{"compound": "low-density amorphous structure of InGaZnO4 at 5.24 grams per cubic centimetre", "system": "In atom (bonded to 5 O; 3.96 Å from the defect) at interstitial H (charge +1; as a hydroxyl; nearest metals Zn at 2.4 Å, Zn at 2.4 Å, In at 2.7 Å, In at 2.7 Å and In at 2.7 Å)", "method": "r2SCAN", "remark": "not checked against measurements; a learned potential made the glass; without the cell's charged background, about 0.2 eV higher per unit of positive charge; with the core hole its sign may differ", "initial-state contribution to the In 1s binding energy shift from the average over In atoms in the defect-free film [eV]": 0.16, "In 1s binding energy shift in the initial-state approximation, relative to the same atom without the defect [eV]": 0.09}
{"compound": "gas-phase reaction PH2(iBu) → PH3 + Me2C=CH2", "method": "ωB97M-V//PBE0-D3(BJ)", "remark": "not checked against measurements", "ΔH‡_298K for a single step [kJ mol⁻¹]": 295.0, "one-step activation free energy at 298 K and 1 bar [kJ mol⁻¹]": 294, "one-step activation free energy at 500 K and 1 bar [kJ mol⁻¹]": 294, "one-step activation free energy at 700 K and 1 bar [kJ mol⁻¹]": 292}
{"compound": "a free-standing (100) film of 6 cation layers cut from brookite (Pbca) TiO2", "system": "indexed on a 9.2 × 5.4 × 5.1 Å cell, with 1 HF taken up on each face per 28 Å² cell", "method": "one-shot HSE06 on r2SCAN+rVV10 orbitals and geometries", "remark": "not checked against measurements; these methods wrongly put other TiO2 phases below rutile", "total energy referenced to the bulk P42/mnm rutile phase and isolated HF molecules (T = 0 K) [meV per cation]": -7.3, "E_bulk(parent crystal) − E_bulk(rutile, P42/mnm) [meV per cation]": -42.7}
{"compound": "reaction Ru(acac)2(CO)2* → Ru(acac)2(CO)* + CO* on Ru/Si-terminated CsCl-type RuSi(110)", "system": "acac: acetylacetonate", "method": "RPBE//rev-vdW-DF2", "remark": "the reactant is unbound in this method, so this means little", "forward activation barrier from the adsorbed reactant [eV]": 0.60}
{"compound": "gas-phase dissociation ZnMe2(SMe2)⁻ (in loosely held pieces) → ZnMe(SMe2) + CH3⁻", "method": "ωB97M-V//ωB97X-D3(BJ)", "remark": "not checked against measurements; the ion is at best metastable; a dipole-bound anion wouldn't show in this basis", "0 K dissociation energy [eV]": 3.15}
{"compound": "clean Ru(0001)", "system": "tetrakis(dimethylamido)hafnium adsorbed on a full inhibitor layer of bis(dimethylamino)dimethylsilane (bound by SiMe2(NMe2)2 → SiC6H17N2* + ½ H2; 1.9 per nm²), 1.57 nm² surface unit cell", "method": "optB88-vdW//r2SCAN+rVV10", "remark": "not checked against measurements", "ΔE_ads for the molecularly adsorbed state (negative = stable) [eV]": -0.88}
{"compound": "dissociative electron attachment to gas-phase IrClBr2 yielding Br⁻ and IrClBr", "method": "ωB97M-V//ωB97X-D3(BJ)", "remark": "not checked against measurements", "Eth (thermochemical, 0 K) [eV]": -1.42}
{"compound": "a-SiO2 with an OH site density of 4.1 sites/nm²", "system": "thiophene adsorbed, 1.45 nm² surface unit cell", "method": "ωB97M-V//r2SCAN+rVV10", "remark": "not checked against measurements; one patch of a glass that a learned potential made; the reference surface relaxed to a lower form; the slab has a lower form", "ΔE_ads for the molecularly adsorbed state (negative = stable) [eV]": -0.71}
{"compound": "SiO2/Si0.75Ge0.25(001) strained to Si", "system": "Si dangling bond (backed by two Si and one Ge, a centre of the Pb family) near the interface, 0.9 Å into the Si0.75Ge0.25 from interface 1, total charge 0, reaction: Si• + HF → Si-F + H", "method": "HISS", "remark": "one path at one site in one model; the released atom ends up bonded, not free; not checked against measurements", "forward barrier height [eV]": 1.67}
{"compound": "Nb_Zr point defect in suspended monolayer 1T-ZrS2", "method": "dielectric-dependent range-separated hybrid r2SCAN", "favored charge state with the Fermi energy at the gap centre [e]": 1, "q_max (stable charge states) [e]": 1, "lowest accessible stable charge state q [e]": -2}
{"compound": "hydrogen-terminated germanium (111) with one Ge-H bond per top-layer atom", "system": "etch step F2(g) → F (on the site's neighbour Ge and a further Ge) + F (on the site's own Ge), with the surface's Ge-Ge parted (the first reaction of F2 near the Ge-Ge back bond of (*Ge)3GeF), 1.25 nm² supercell", "method": "RPBE//r2SCAN+rVV10", "remark": "not checked against measurements", "reaction energy from separated reactants to product [eV]": -3.81}
{"compound": "wurtzite GaN containing 16.7 at.% boron relative to total cations", "system": "fully relaxed, single Ga40B8N48 SQS", "method": "LDA", "remark": "not checked against measurements", "static relative permittivity εr normal to c at constant strain": 9.99, "static dielectric constant along c at fixed strain": 13.41}
{"compound": "wurtzite AlN", "space_group": "P63mc", "system": "As migration by the interstitial mechanism, path: the lowest for long-range travel, charge -1", "method": "PBEsol", "remark": "a rival form or path lies close; not checked against measurements", "activation volume for migration (positive when the barrier increases with pressure) [Å³]": 0.9, "rate of change of the diffusion barrier with equibiaxial tensile strain in the (001) plane [meV/%]": -71, "min. dE_m/dε over orientations (uniaxial stress ∥ [100], tensile ε > 0) [meV/%]": -72, "maximum strain derivative of the migration barrier over orientations, uniaxial stress along [100] (tensile strain positive) [meV/%]": 69}
{"compound": "tetragonal (P42/nmc) HfO2 with Dy on 12.5% of the cation sites and compensating vacancies on 3.12% of the O sites", "system": "stress-free, one quasi-random Hf28Dy4O62 cell", "method": "r2SCAN+rVV10", "remark": "this method missed its lab check; the tetragonal cell is distorted, and is tetragonal only on average; the cell is held, and may deform if free", "direction-averaged clamped-strain static permittivity": 32.5, "smallest principal component of the clamped static dielectric tensor": 28.9, "intermediate principal clamped static permittivity ε^S": 30.3, "largest principal static relative permittivity ε^S": 38.4}
{"compound": "gaseous TaBr4", "system": "name: tantalum tetrabromide", "method": "ωB97M-V//ωB97X-D3(BJ)", "Ta 5d contribution to the hole orbital after ionisation without geometry relaxation [%]": 65, "Br 4p contribution to the hole orbital after ionisation without geometry relaxation [%]": 28, "ionized-orbital character not attributable to occupied free-atom shells (vertical ionization) [%]": 5, "rms radius of the orbital vacated by ionization without geometry relaxation [Å]": 1.8}
{"compound": "amorphous multicomponent oxide with In, Ga and Zn cations in a mole ratio of 1:1:2", "system": "Zn atom (bonded to 5 O; 2.76 Å from the defect) at interstitial H (charge -1; as a hydroxyl; nearest metals In at 2.5 Å, In at 2.6 Å, Zn at 2.6 Å, Zn at 2.8 Å and In at 2.9 Å)", "method": "r2SCAN", "remark": "such values missed their lab check; a learned potential made the glass; metals trap two of the electrons, and in HSE06 such forms are almost never as stable as charge +1", "⁶⁷Zn quadrupole coupling C_Q (eQV_zz/h) [MHz]": 20.2, "EFG asymmetry parameter η": 0.42}
{"compound": "SiH2I2 adsorbate on Cu(111)", "method": "detailed balance with unit sticking on RPBE//rev-vdW-DF2", "remark": "the same calculation in rev-vdW-DF2 missed its lab check on binding energies; an adsorbate has partly split; some starts fell apart, so it may be short-lived", "desorption rate constant at 200 °C, log10(k/s⁻¹)": 9.5, "desorption rate constant at 300 °C, log10(k/s⁻¹)": 10.7, "desorption rate constant at 400 °C, log10(k/s⁻¹)": 11.4}
{"compound": "wurtzite ZnO", "space_group": "P6_3mc", "system": "Au(Zn) center, each chemical potential set to the energy per atom of the pure element", "method": "r2SCAN with HSE06 band edges", "remark": "not checked against measurements", "formation energy ΔEf with the Fermi level at the center of the bandgap [eV]": 5.05, "preferred defect charge q with the electron chemical potential at mid-gap [e]": 0.00}
{"compound": "diffusion of the interstitial H along the Σ13 (510)[001] symmetric tilt grain boundary in diamond-cubic Si", "system": "charge state of the defect: 0", "method": "r2SCAN", "remark": "not checked against measurements", "change in defect formation energy on segregation from bulk Si (negative values favour segregation) [eV]": -0.74}
{"compound": "the reaction AlCpCl* → AlCl* + (Cp)* on Al/Ir-terminated IrAl(110)", "method": "optB88-vdW//rev-vdW-DF2", "remark": "this method puts whole depositions too far uphill", "ΔE_rxn (species adsorbed separately) [eV]": 0.14}
{"compound": "bare Mo(110)", "system": "reaction MoCp2H2 → MoH(C5H5)2* + H* (MoCp2H2 = bis(cyclopentadienyl)dihydridomolybdenum) at a full inhibitor layer of bis(dimethylamino)dimethylsilane (bound by SiMe2(NMe2)2 → SiC6H17N2* + ½ H2; 2.0 per nm²), less one molecule per cell,, 1.54 nm² cell, gas at 10 Pa", "method": "transition-state theory on rev-vdW-DF2//r2SCAN+rVV10", "remark": "not checked against measurements; with estimated vibrations", "Arrhenius activation energy of the surface reaction starting from the adsorbed state at 250 °C [eV]": 0.26, "log10 of the first-order rate constant for reaction of the adsorbed species, in s⁻¹, at 250 °C": 10.6, "base-10 logarithm of the reverse rate coefficient in s⁻¹ at 250 °C": 6.4, "log10 of the reaction probability per impingement at T = 250 °C": 0.0}
{"compound": "first intermediate in the aqueous cleavage of the Si-H bond of Si(GeH3)(OH)2-H (a cluster model of SiGe) by F⁻", "system": "3 further explicit waters, etchant at 1 mol/L, associative path; at this point: adduct", "method": "B3LYP-D4/C-PCM", "internuclear distance of the scissile Si–H bond to the leaving group [Å]": 1.491, "internuclear separation R(Si–F) of the new bond [Å]": 1.786, "angle between the newly bound group and the leaving group at the reaction center [°]": 88}
{"compound": "tetragonal P42/nmc HfO2 with Ba substituting 3.12% of the cation sites and charge-compensating vacancies on 1.56% of the O sites", "system": "fully relaxed, single Hf31BaO63 SQS", "method": "HSE06", "remark": "not checked against measurements; the tetragonal cell is distorted, and is tetragonal only on average", "min(apc, bpc, cpc) [Å]": 5.104, "intermediate pseudo-cubic cell parameter [Å]": 5.115, "pseudocubic long-axis length [Å]": 5.140}
{"compound": "gaseous P(vinyl)", "system": "name: vinylphosphorus", "method": "binary-encounter-Bethe (BEB) theory on Hartree-Fock orbitals with an ωB97M-V threshold", "remark": "not checked against measurements", "maximum total electron ionization cross section σ_max [Å²]": 8.51, "electron energy at the peak of the ionisation cross section [eV]": 65}
{"compound": "Rh", "space_group": "Fm-3m", "system": "freestanding 1.35-nm-thick (110)-oriented thin film, decomposed using atomic-sphere projections, conduction along [1-10] at 300 K, film of 10 atomic planes", "method": "r2SCAN", "remark": "magnetic here, unlike the bulk, perhaps spuriously; functionals differ widely on its moments", "ballistic conductance projected onto layer 1 from the top, normalized to the total [%]": 10.3, "ballistic conductance projected onto layer 2 from the top, normalized to the total [%]": 9.9, "ballistic conductance projected onto layer 3 from the top, normalized to the total [%]": 9.3, "ballistic conductance projected onto layer 4 from the top, normalized to the total [%]": 11.1, "ballistic conductance projected onto layer 5 from the top, normalized to the total [%]": 9.3}
{"compound": "AlNi", "space_group": "Pm-3m", "system": "Cr_Ni at the (112) APB, one half-crystal displaced by 1/2[11-1] relative to the other", "method": "r2SCAN", "remark": "not checked against measurements", "ΔE_seg (site adjacent to the fault plane, nearest position, negative = segregation favored) [eV]": -0.473}
{"compound": "Ti", "space_group": "P63/mmc", "system": "Hf on Ti's site at the I2 stacking fault on (0001)", "method": "r2SCAN", "remark": "this method missed its lab check", "Δγ per 1% of sites (dilute random solution estimate) [mJ/m²]": -0.9}
{"compound": "oxygen interstitial (O_i) in a-In-Ga-Zn-O with In:Ga:Zn = 1:3:6", "system": "at a site where it rests at charge 0 as a peroxide ion, with O bonded to Ga at 1.92 Å, Zn at 2.02 Å, and O bonded to Zn at 2.05 Å, Zn at 2.06 Å, In at 2.65 Å", "method": "r2SCAN", "remark": "a learned potential made the glass; not checked against measurements, and a related check on crystals missed; the RPA puts such levels lower in energy; one site in one model", "(0/2-) level's depth below the conduction band minimum [eV]": 0.91}
{"compound": "amorphous In-Zn-O with In:Zn = 1:1", "system": "Zn atom (neighbours O at 1.90, 1.97, 1.99 and 2.20 Å; nearest metal Zn at 2.91 Å; 2.77 Å from the defect) at an O vacancy (charge +2; the missing O was bonded to 2 In and 1 Zn; nearest metals In at 2.0 Å, In at 2.1 Å, Zn at 2.8 Å, Zn at 3.3 Å and Zn at 3.5 Å)", "method": "LAK on r2SCAN geometries", "remark": "such values missed their lab check; a learned potential made the glass", "⁶⁷Zn quadrupole coupling C_Q (eQV_zz/h) [MHz]": 19.7, "EFG asymmetry parameter η": 0.54}
{"compound": "CH2F2(ads) on bare monoclinic-phase ZrO2(-111)", "system": "coverage 0.75 × 10¹⁴ cm⁻², molecular state", "method": "RPBE-D3//r2SCAN+rVV10", "remark": "not checked against measurements", "adsorbate binding energy Eb (more negative = stronger binding) [eV]": -0.44}
{"compound": "one Rh atom on free-standing monolayer 1H-NbS2 with two S vacancies, one in each face and as close as they can be", "system": "where it lands", "method": "rev-vdW-DF2", "Rh Bader charge [e]": -0.67, "Rh magnetic moment (Hirshfeld) [Bohr magnetons]": 0.00, "net spin magnetization [Bohr magnetons]": 0, "d_min(Rh–Nb) [Å]": 2.45}
{"compound": "gaseous RhHF2", "system": "name: difluorohydridorhodium", "method": "ωB97M-V//ωB97X-D3(BJ)", "cation relaxation energy (E_relaxed − E_neutral geometry) [eV]": -0.18, "change in anion energy upon geometry optimization from the neutral structure [eV]": -0.27}